According to r2SCAN+rVV10 with HSE06 band edges, antisite dysprosium on the thallium sublattice (Dy_{Tl}) in DyTlSe2 [R-3m, #166] (remark: further charges may be stable) has a number of unpaired non-4f electrons (q = +2) of 0.00, a number of unpaired non-4f electrons (q = +1) of 1 and a number of unpaired non-4f electrons (q = 0) of 0.00.
According to r2SCAN with HSE06 band edges, Tb on Sr's site in SrSi7N10 [Pc] has a number of unpaired non-4f electrons (q = +1) of 0.00, a number of unpaired non-4f electrons (q = 0) of 1, a number of unpaired non-4f electrons (q = -1) of 0.00, a number of unpaired non-4f electrons (q = -2) of 1 and a number of unpaired non-4f electrons (q = -3) of 0.00.
At the r2SCAN with HSE06 band edges level, a substitutional holmium impurity at the tin site in SnGeO4 [I41md, No. 109] (remark: further charges may be stable) shows a number of unpaired non-4f electrons (q = 0) of 1 and a number of unpaired non-4f electrons (q = -1) of 0.00.
At the r2SCAN with HSE06 band edges level, promethium at the indium position (Pm_{In}) in InSbO4 [P2_1/c, #14] shows a number of unpaired non-4f electrons (q = +1) of 1 and a number of unpaired non-4f electrons (q = 0) of 0.00.
At the r2SCAN with HSE06 band edges level, thulium at the bismuth position (Tm_{Bi}) in trirutile-type MgBi2O6 (remark: further charges may be stable) shows a number of unpaired non-4f electrons (q = -1) of 1.
At the r2SCAN with HSE06 band edges level, Pr on In's site in corundum-type In2O3 [R-3c] shows a number of unpaired non-4f electrons (q = +1) of 1 and a number of unpaired non-4f electrons (q = 0) of 0.00.
At the r2SCAN+rVV10 with HSE06 band edges level, europium at the thulium position (Eu_{Tm}) in TmOI [P4/nmm, #129] shows a number of unpaired non-4f electrons (q = 0) of 6 and a number of unpaired non-4f electrons (q = -1) of 7.
According to r2SCAN with HSE06 band edges, a neodymium monovacancy (V_{Nd}) in GaNdBaO4 [P2_12_12_1, #19] has a number of unpaired non-4f electrons (q = -3) of 0.00.
At the r2SCAN with HSE06 band edges level, holmium at the calcium position (Ho_{Ca}) in Al2CaSr5O8F2 [Fmm2, #42] (remark: further charges may be stable) shows a number of unpaired non-4f electrons (q = +1) of 0.00 and a number of unpaired non-4f electrons (q = 0) of 1.
According to r2SCAN with HSE06 band edges, promethium at the germanium position (Pm_{Ge}) in chalcopyrite BeGeP2 has a number of unpaired non-4f electrons (q = +1) of 0.00, a number of unpaired non-4f electrons (q = 0) of 1 and a number of unpaired non-4f electrons (q = -1) of 0.00.
At the r2SCAN with HSE06 band edges level, antisite strontium on the samarium sublattice (Sr_{Sm}) in double perovskite SmSr2SbO6 shows a number of unpaired non-4f electrons (q = +1) of 0.00, a number of unpaired non-4f electrons (q = 0) of 1 and a number of unpaired non-4f electrons (q = -1) of 0.00.
At the r2SCAN with HSE06 band edges level, antisite molybdenum on the erbium sublattice (Mo_{Er}) in MoErO4Cl [C2/m, #12] shows a number of unpaired non-4f electrons (q = +3) of 0.00, a number of unpaired non-4f electrons (q = +2) of 1, a number of unpaired non-4f electrons (q = +1) of 2 and a number of unpaired non-4f electrons (q = 0) of 3.